Calculated properties

GaN:Y (P63mc, [Y] = 2.7×10²¹ cm⁻³, 6.25% of Ga sites), periodic array of neutral dopants, at the undoped r2SCAN lattice, no spin-orbit coupling by HSE06 on r2SCAN geometries (remark: not checked against measurements) → valence-band shift ΔE_v relative to the undoped crystal, aligned at the host cores -0.094 eV, fraction of spectral weight preserved at the valence band edge 93 %, Y character of the VBM 1.5 %, dopant-induced CB edge shift (host-core reference) 0.047 eV, conduction-band-edge spectral weight after doping 93 %, proportion of the CBM wavefunction residing on Y 2.7 %
Zn2SnO4 (P4122) with In on 6.25% of the Zn sites (1.5×10²¹ cm⁻³), periodic array of neutral dopants, site beside 6 O, at the undoped r2SCAN lattice, site symmetry 2, no spin-orbit coupling by TASK on r2SCAN geometries (remark: not checked against measurements; another form is close in energy, and other methods may prefer it) → valence-band shift ΔE_v relative to the undoped crystal, aligned at the host cores -0.072 eV, fraction of spectral weight preserved at the valence band edge 95 %, In character of the VBM 0.1 %, dopant-induced CB edge shift (host-core reference) -0.173 eV, conduction-band-edge spectral weight after doping 99 %, proportion of the CBM wavefunction residing on In 3.1 %
In2O3 (Ia-3) with I on 1.04% of the O sites (4.8×10²⁰ cm⁻³), periodic array of neutral dopants, at the undoped r2SCAN lattice, no spin-orbit coupling by TASK on r2SCAN geometries (remark: not checked against measurements) → valence-band shift ΔE_v relative to the undoped crystal, aligned at the host cores -0.018 eV, fraction of spectral weight preserved at the valence band edge 94 %, I character of the VBM 1.9 %, dopant-induced CB edge shift (host-core reference) -0.023 eV, conduction-band-edge spectral weight after doping 98 %, proportion of the CBM wavefunction residing on I 0.7 %
MgZnO2 in space group Pmc2₁ doped to 2.6×10²¹ cm⁻³ with Ce on the Mg sublattice (12.5% of sites), ordered alloy, periodic array of neutral dopants, at the undoped r2SCAN lattice, no spin-orbit coupling by TASK on r2SCAN geometries (remark: not checked against measurements) → valence-band shift ΔE_v relative to the undoped crystal, aligned at the host cores -0.102 eV, fraction of spectral weight preserved at the valence band edge 86 %, Ce character of the VBM 0.4 %, exchange splitting of the valence band maximum (minority minus majority spin) -0.002 eV, dopant-induced CB edge shift (host-core reference) -0.154 eV, conduction-band-edge spectral weight after doping 87 %